First-principles data

r²SCAN+rVV10 shifted to the HSE06 gap predicts that CoK5O2S (space group P4/mmm) has a n(E ⊥ c) at 589 nm of 1.97 and a refractive index along the c axis at 589 nm of 1.76.
r²SCAN+rVV10 gives Cr2PaSe6 (space group C2/m) a mean Cr Bader volume of 10.9 Å3, a mean Pa Bader volume of 19.5 Å3 and a mean Se Bader volume of 29.4 Å3.
r2SCAN meta-GGA gives AsN2Np2 (space group P-3m1) a mean Np Bader volume of 17.8 Å3, a mean As Bader volume of 25.7 Å3 and a mean N Bader volume of 12.7 Å3.
r2SCAN meta-GGA predicts that C12H10Cl2N2 (space group P-1) has a r²SCAN energy gap without spin-orbit interaction of 2.68 eV.
r2SCAN meta-GGA gives Ca4IrSr (space group Immm) an interband ε_2 at 3 eV of 4.0 and an interband ε_2 at 5 eV of 2.7.
r2SCAN meta-GGA gives Ba3Ga2Ge4 (space group C2/m) a n(Ge 4s) per atom summed over filled states of 1.4, a germanium 4s band centre (filled states only, Fermi level at zero) of -8.64 eV, a n(Ge 4p) per atom summed over filled states of 3.2 and a germanium 4p band centre (filled states only, Fermi level at zero) of -2.79 eV.
r2SCAN meta-GGA gives MnPt9Sc2 (space group P4/mmm) a Mn–Pt nearest-neighbor distance of 2.77 angstrom, a Pt–Pt nearest-neighbor distance of 2.77 angstrom and a Sc–Pt nearest-neighbor distance of 2.80 angstrom.
r2SCAN meta-GGA gives Ba3Rh4Zn4 (space group I-43m) a ⟨q_Bader⟩(Ba) of 1.18 e, a ⟨q_Bader⟩(Rh) of -0.79 e and a ⟨q_Bader⟩(Zn) of -0.09 e.